compound & symmetry & theory & remark & result \\
\hline
GeSi$_{2}$ & P$\bar{3}$m1 & GFN1-xTB (tight binding) & - & c$_{44}$ 36.51 GPa \\
HgCdSTe & P3m1 & MACE-MPA-0 (machine-learned potential) & - & c$_{44}$ 11.07 GPa; Voigt-Reuss-Hill Poisson ratio ν$_{VRH}$ 0.348; polycrystalline longitudinal sound velocity 3.003 km s⁻¹; S-wave velocity of the polycrystalline material 1.449 km s⁻¹; Debye temperature from elastic constants 152.8 K \\
W$_{3}$AlC$_{2}$ & P6$_{3}$/mmc & PET-OMat-S (machine-learned potential) & - & c$_{44}$ 118.2 GPa; Voigt-Reuss-Hill Poisson ratio ν$_{VRH}$ 0.310; polycrystalline longitudinal sound velocity 5.243 km s⁻¹; S-wave velocity of the polycrystalline material 2.749 km s⁻¹; Debye temperature from elastic constants 394.4 K \\
Nb4Ag & I4/mmm & SevenNet-l3i5 (machine-learned potential) & doubtful: it relaxed to a cell whose proportions differ from the given one's by over 8% & c$_{44}$ 49.82 GPa \\